{"compound": "tetragonal YLaO2Te", "space_group": "I4mm, tetragonal", "system": "(001) in-plane biaxial strain of -0.8%", "method": "r2SCAN meta-GGA", "hole effective mass (harmonic mean over directions) [m0]": 0.489, "elastic strain energy [meV/atom]": 1.574, "average in-plane normal stress (+ tensile, − compressive) [GPa]": -1.533}
{"compound": "tetragonal ScBiCu2Se4", "space_group": "I-42m, tetragonal", "method": "vdW-DF3-opt2", "hole effective mass (harmonic mean over directions) [m0]": 0.608}
{"compound": "monoclinic Ti3ZrO8", "space_group": "Pm, monoclinic", "system": "[010] axis strained uniaxially by -2.4%", "method": "DFT (PBEsol)", "hole effective mass (harmonic mean over directions) [m0]": 1.626, "elastic strain energy [meV/atom]": 6.985, "uniaxial tensile stress (negative in compression) [GPa]": -7.709}
{"compound": "BaPbHgO2Cl2", "space_group": "Cm", "system": "on the lattice of BaPbHgO2Br2", "method": "DFT-LDA", "remark": "doubtful", "hole effective mass (harmonic mean over directions) [m0]": 2.511}
{"compound": "monoclinic Al6GaInP8", "space_group": "Cm, monoclinic", "method": "r2SCAN meta-GGA", "hole effective mass (harmonic mean over directions) [m0]": 0.399}
{"compound": "Ga2SnI6", "space_group": "R3", "method": "SCAN+rVV10", "hole effective mass (harmonic mean over directions) [m0]": 1.232}
{"compound": "monoclinic VNb3S10", "space_group": "Pm, monoclinic", "method": "r2SCAN meta-GGA", "hole effective mass (harmonic mean over directions) [m0]": 1.515}
{"compound": "tetragonal NaClF", "space_group": "I4/mmm, tetragonal", "method": "DFT (PBEsol)", "hole effective mass (harmonic mean over directions) [m0]": 1.730}
{"compound": "orthorhombic Ba4SbI5", "space_group": "Immm, orthorhombic", "system": "fixed Ba4AsI5 cell", "method": "DFT (PBEsol)", "hole effective mass (harmonic mean over directions) [m0]": 0.512}
{"compound": "monoclinic In2KNaO2", "space_group": "Cm, monoclinic", "method": "optB88-vdW", "hole effective mass (harmonic mean over directions) [m0]": 0.890}
{"compound": "tetragonal CdK2SiS4", "space_group": "I-42m, tetragonal", "method": "DFT (PBEsol)", "hole effective mass (harmonic mean over directions) [m0]": 1.473}
{"compound": "monoclinic ZnHgCd2Te4", "space_group": "Cm, monoclinic", "method": "AK13", "hole effective mass (harmonic mean over directions) [m0]": 0.287}
{"compound": "LiHg2InSe2S2", "space_group": "P-4", "system": "+2% biaxial strain in the (001) plane, other dimensions held", "method": "r2SCAN meta-GGA", "hole effective mass (harmonic mean over directions) [m0]": 0.340, "elastic strain energy [meV/atom]": 5.609, "average in-plane normal stress (+ tensile, − compressive) [GPa]": 1.770}
{"compound": "monoclinic C10H4Br4N2", "space_group": "Cc, monoclinic", "system": "external pressure of 2 GPa", "method": "r2SCAN+D3(BJ)-ATM", "remark": "doubtful", "hole effective mass (harmonic mean over directions) [m0]": 9.091}
{"compound": "monoclinic Zr3HfSe12", "space_group": "Cm, monoclinic", "system": "[010] axis strained by +3%, remaining dimensions unchanged", "method": "r2SCAN meta-GGA", "hole effective mass (harmonic mean over directions) [m0]": 0.644}
{"compound": "Mg2Al2Se5", "space_group": "P-3m1", "system": "at 2 GPa", "method": "SCAN+rVV10", "hole effective mass (harmonic mean over directions) [m0]": 0.670}
{"compound": "cubic HgPbCs2Cl6", "space_group": "Fm-3m, cubic", "system": "[111] axis strained uniaxially by -1.2%", "method": "DFT (PBEsol)", "hole effective mass (harmonic mean over directions) [m0]": 0.447, "elastic strain energy [meV/atom]": 0.346, "uniaxial tensile stress (negative in compression) [GPa]": -0.228}
{"compound": "trigonal bismuth(III) telluride", "space_group": "P-3m1, trigonal", "system": "(0001) in-plane biaxial strain of -1%", "method": "PBEsol+D3(BJ)", "hole effective mass (harmonic mean over directions) [m0]": 0.432, "expt.": "unstrained Bi2Te3 (R-3m): hole mass = 0.2 m_e (300 K)"}
{"compound": "InScN2", "space_group": "P-3m1", "system": "on the lattice of GaScN2", "method": "HLE16", "remark": "doubtful", "hole effective mass (harmonic mean over directions) [m0]": 1.091}
{"compound": "SnHgZn2Te2Se2", "space_group": "P1", "method": "DFT (PBEsol)", "hole effective mass (harmonic mean over directions) [m0]": 0.518}
{"compound": "K3Rb3H4F2", "space_group": "C2", "method": "r2SCAN+D4+SOC", "hole effective mass (harmonic mean over directions) [m0]": 1.522}
{"compound": "monoclinic Ga2SeS", "space_group": "P2_1/m, monoclinic", "method": "r2SCAN meta-GGA", "hole effective mass (harmonic mean over directions) [m0]": 0.396}
{"compound": "cubic perovskite potassium cadmium fluoride", "system": "fixed RbCdF3 cell", "method": "PBEsol+D3(BJ)", "remark": "doubtful", "hole effective mass (harmonic mean over directions) [m0]": 0.961}
{"compound": "cubic Hg3PbS4", "space_group": "P-43m, cubic", "method": "DFT (PBEsol)", "hole effective mass (harmonic mean over directions) [m0]": 1.397, "shear modulus (VRH average) [GPa]": 7.21, "Hill-averaged Young's modulus [GPa]": 20.69, "c11 [GPa]": 61.45, "c12 [GPa]": 48.59}